Simulation summary

| compound | symmetry | case | method | remark | result |
|---|---|---|---|---|---|
| MnRhCoAl | F-43m | - | PBEsol | - | density of states within about 0.4 eV of the Fermi energy 0.621 states/eV per atom; spin polarization near the Fermi level 72.54 %; maximum local spin moment 2.985 Bohr magnetons; MAE (positive for easy axis) 0.000 meV atom⁻¹; MCA energy density (+ easy axis, − easy plane) 0.000 MJ/m³; atomic orbital magnetic moment (most magnetic element) 0.025 Bohr magnetons |
| Pt4CoNi | P4/mmm | 1 + 1 superlattice | TASK | - | density of states within about 0.4 eV of the Fermi energy 0.900 states/eV per atom; spin polarization near the Fermi level -60.63 %; maximum local spin moment 2.288 Bohr magnetons |
| Y₂AlSn₂ | Immm | - | r2SCAN | - | density of states within about 0.4 eV of the Fermi energy 0.488 states/eV per atom |
| YScTi₄Co₂ | Pm | periodic 1/1 multilayer | MS-PBEl | - | density of states within about 0.4 eV of the Fermi energy 1.235 states/eV per atom |
| LaScZr₂P₄ | P2/m | periodic 1/1 multilayer | PBEsol | - | density of states within about 0.4 eV of the Fermi energy 0.379 states/eV per atom |
| NbMoN₂ | P6₃/mmc | - | HSE06 | - | density of states within about 0.4 eV of the Fermi energy 0.208 states/eV per atom |
| CrFe₂Ru | I-4m2 | - | r2SCAN | doubtful | density of states within about 0.4 eV of the Fermi energy 0.888 states/eV per atom; spin polarization near the Fermi level -37.34 %; maximum local spin moment 2.960 Bohr magnetons |
| AlSb | P6₃/mmc | - | LDA | - | density of states within about 0.4 eV of the Fermi energy 0.383 states/eV per atom |